Simulation summary

HSE06 with r2SCAN's spin-orbit shift predicts that MoxW1−xSe2 (x = 0.5)/PbBi2Te4 bilayer has a computed band gap Eg of the top layer of 1.76 eV.

HSE06 with r2SCAN's spin-orbit shift predicts that GaS/Bi2Te2S bilayer has a computed band gap Eg of the top layer of 3.30 eV.

HSE06 with r2SCAN's spin-orbit shift gives CdCl2 on Bi2Te2S a computed band gap Eg of the top layer of 5.39 eV.

HSE06 with r2SCAN's spin-orbit shift predicts that MoS2/PbBi2Te4 bilayer has a computed band gap Eg of the top layer of 2.07 eV.

HSE06 with r2SCAN's spin-orbit shift gives SnS on Bi2Te3 (remark: unreliable, as it has next to no gap) a computed band gap Eg of the top layer of 2.13 eV.

HSE06 with r2SCAN's spin-orbit shift gives WSi2N4/PbBi2Te4 bilayer a computed band gap Eg of the top layer of 2.73 eV.

HSE06 with r2SCAN's spin-orbit shift gives ScOBr on PbBi2Te4 a computed band gap Eg of the top layer of 4.83 eV.

HSE06 with r2SCAN's spin-orbit shift predicts that WS2 on GeBi2Te4 has a computed band gap Eg of the top layer of 2.04 eV.

HSE06 with r2SCAN's spin-orbit shift gives CF/Bi2Te2S bilayer a computed band gap Eg of the top layer of 4.91 eV.